HISS + transition-state theory with a kT/h prefactor predicts that a Si dangling bond (backed by three O) near the interface of SiO2 on Si(110) (4.3 Å into the amorphous SiO2 from interface 2, total charge 0, reaction: Si-H + HF → Si-F + H2) (remark: one path at one site in one model; the reactants have a lower arrangement; not checked against measurements) has a log10 of the zero-point-corrected forward rate per second (at 125 °C) of -3.8 and a log10 of the zero-point-corrected forward rate per second (at 400 °C) of 3.2. ωB97M-V/SMD//B3LYP-D4 predicts that the aqueous oxidation of the Si-H bond of Si(SiH3)3-H (a cluster model of silicon) by H2O2 (6 further explicit waters, etchant at 1 mol/L, one-step oxidation) (remark: this method missed its lab check) has an electronic energy of the reactant complex relative to the separated reactants of -21.7 kJ/mol, an electronic energy of the transition state relative to the separated reactants (Si-O forms, H-O forms, Si-H breaks and O-O breaks) of 97.8 kJ/mol and an electronic energy of the product complex relative to the separated reactants of -435.6 kJ/mol. RPBE on rescaled r2SCAN geometries gives a free-standing 1.05 nm diameter [010] nanowire of IrSi (space group Pnma) (20 atoms per repeat, as Ir10Si10) (remark: functionals differ widely on its moments; its moments gain little, and may vanish with more k-points) a density of states at the Fermi level of 0.652 states/(eV atom). RPBE + transition-state theory with r2SCAN vibrations predicts that Si_ad on Si-terminated C11b MoSi2(101) (bulk-terminated, minimum-surface-energy termination) (remark: the same calculation in r2SCAN missed its lab check on pure metals' adatoms; this ideal face wouldn't be stable in equilibrium) has a log10 of the defect's own diffusion coefficient in cm²/s at 300 °C (along [010]) of -5.9. r2SCAN meta-GGA predicts that an O atom (bonded to 2 Ga and 1 Zn; 2.93 Å from the defect) at an O vacancy (charge 0; the missing O was bonded to 2 Ga and 1 Zn; nearest metals Ga at 1.5 Å, Ga at 1.6 Å, Zn at 2.4 Å, Zn at 3.1 Å and Ga at 3.2 Å) in amorphous GaZnO_x (Ga/Zn = 2/1) (remark: not checked against measurements; a learned potential made the glass; with the core hole its sign may differ) has an initial-state O 1s binding-energy shift (relative to its element's mean in the defect-free film) of -0.48 eV and an initial-state O 1s binding-energy shift (relative to the same atom without the defect) of -0.22 eV. optB88-vdW//rev-vdW-DF2 gives (CH3)3CNH2(ads) → CH3C(CH2)(CH3)NH2(ads) + H(ads) on Ir(111) at a PF3 precoverage of 2.9 nm⁻² (A = 1.03 nm²) (remark: the same calculation in rev-vdW-DF2 missed its lab check on clean surfaces' barriers; any barrier to entering the layer is left out) an energy of the transition state relative to the gas-phase reactant of -0.88 eV. PBEsol on HSE06 geometries gives the Mg_Al-Mg_Al complex in AlN (aluminium nitride) (charge 0, spin 1, about Cs symmetry, nucleus: N with 2 Al at 1.87 Å and 2 Mg at 2.02 to 2.19 Å, with the most spin) an isotropic ¹⁴N hyperfine coupling a of 5.29 MHz, an axial ¹⁴N hyperfine coupling b (A∥ = a + 2b) of 11.9 MHz, a quadrupole coupling eQVzz/h of ¹⁴N of 4.15 MHz and a net spin on the atom (in its Voronoi cell) of 0.533 electrons. r2SCAN+rVV10 on rescaled rev-vdW-DF2 geometries gives atomic H on the N-terminated ε-TaN(10-11) surface (1.2 H atoms/nm², most stable site) (remark: the same calculation in rev-vdW-DF2 missed its lab check on pure metals) an adsorption energy (H taken from gaseous ½ H2, negative if exothermic) of -1.02 eV. LAK + Landauer transport gives the bcc Mo(110) / 4 atomic planes of CsCl-type NiAl(110) / bcc Mo(110) junction (bottom layer first, near-coincidence cell with 6, 4 and 6 surface unit cells, strain no more than 3.1%, twist angles between neighbouring crystals' close-packed directions θ1 = 16°, θ2 = 16°) (remark: the same calculation in r2SCAN missed its lab check on sharp joins of pure metals; an idealized interface) a specific resistance of 2.71 fΩ m², a mean electron reflection probability of 74.6 % and a Landauer conductance per area of 0.2758 ×10¹⁵ S/m². HSE06 hybrid DFT predicts that the Al_Hf-Sc_Hf complex in monoclinic hafnium(IV) oxide (charge -1, spin 1/2, about C1 symmetry, nucleus: Hf with 7 O at 2.03 to 2.28 Å, 3.68 Å from the atom with the most spin) (remark: this charge is never the stable one; the isotropic part lacks core polarization) has an isotropic ¹⁷⁷Hf hyperfine coupling a of -3.16 MHz and an axial ¹⁷⁷Hf hyperfine coupling b (A∥ = a + 2b) of 0.95 MHz. r2SCAN+rVV10 predicts that the etch step *Ga + *OH + HCl(g) → *Ga-Cl + H2O(g) (HCl turning OH into H2O) on GaAs(110):OH,H (one OH per top Ga, one H per top As) (cell area 1.35 nm²) (remark: the saddle covers only a later part of the step; the surface is metastable, as it has a lower form) has a zero-point correction to the activation barrier (from the start of the path) of 0.00 eV and a zero-point correction to the transition-state energy (relative to the separated reactants) of 0.13 eV. r2SCAN meta-GGA predicts that an extra Ge atom in amorphous silicon oxycarbide with 9% C and no H (Fermi level at mid-gap) (remark: not checked against measurements; the glass is a bond-switching model; no lower charge was tried) has a most stable charge state of 0.00 e.